Calculated properties

Q: What does PBEsol give for rhombohedral IrPtGe2Si2 (R-3m, #166)?
A: The density of states within about 0.2 eV of the Fermi energy is 0.213 states/eV per atom.

Q: What does r²SCAN give for orthorhombic MnCo5Tl6 (Cmmm, #65) ((001) in-plane biaxial strain of +1%) (remark: doubtful)?
A: The ΔE vs. the undeformed cell is 0.914 meV per atom and the average in-plane stress (tensile positive) is 0.807 GPa.

Q: What does LDA give for tetragonal Rb2ZnSnTe4 (I-42m, #121)?
A: The hole effective mass (harmonic mean over directions) is 0.691 m_0.

Task: estimate the PBEsol result for tetragonal Rb2PbBr2I2 (I4/mmm, #139) (remark: doubtful).
Answer: mean high-frequency relative permittivity 4.214 and directionally averaged long-wavelength refractive index 2.053

Q: What does PET-OMat-S (machine-learned potential) give for tetragonal Nb5WCr4 (P4/mmm, #123)?
A: The enthalpy of formation is 0.06 eV per atom.

Task: estimate the HSE06 result for monoclinic SrCaNi4F12 (C2/m, #12) (+2% (001) biaxial strain, out-of-plane dimension fixed).
Answer: maximum spin magnetic moment on a single atom 1.796 Bohr magnetons, ΔE vs. the undeformed cell 4.813 meV per atom and average in-plane stress (tensile positive) 3.205 GPa

Task: estimate the PBEsol result for tetragonal Mn2Au3 (I4/mmm, #139) ((001) in-plane biaxial strain of +3%).
Answer: theoretical VBM–CBM gap 0.00 eV

Q: What does Stillinger-Weber (force field) give for trigonal Hg2Zn6S7Se (P3m1, #156) (remark: without LO-TO splitting)?
A: The highest Γ-point phonon frequency is 458 cm^-1.

Task: estimate the r2SCAN+SOC result for tetragonal Ba2IrO4 (I4/mmm, #139) (using the Sr2IrO4 cell parameters).
Answer: density of states within about 0.2 eV of the Fermi energy 0.404 states/eV per atom

Task: estimate the PBEsol+D3(BJ)-ATM result for monoclinic CaOF (C2/m, #12) ((001) in-plane biaxial strain of +3.6%).
Answer: average volume per atom 13.1 Å³ per atom

Task: estimate the LDA result for hexagonal Lu3O (P63/mcm, #193) (remark: doubtful: it includes the strain energy of another functional's geometry).
Answer: enthalpy of formation -1.57 eV per atom

Q: What does r2SCAN+D3(BJ) give for double perovskite LiLa2NbO6?
A: The theoretical Eg (direct) is 4.046 eV.

Q: What does PET-OMat-S (machine-learned potential) give for orthorhombic Ni2Au2Sn3 (Amm2, #38)?
A: The average volume per atom is 19.6 Å³ per atom.

Q: What does TASK give for monoclinic Pb3SnTe4 (C2/m, #12) ((001) in-plane biaxial strain of -0.5%)?
A: The theoretical VBM–CBM gap is 1.23 eV.

Q: What does HSE06 give for rhombohedral MgHg2Cd2Te5 (R3m, #160) (using the MgHg2Zn2Te5 cell parameters)?
A: The theoretical VBM–CBM gap is 1.11 eV.

Q: What does LDA give for NpB2Ge (R-3m)?
A: The magnetic moment per atom is 0.86 μ_B/atom.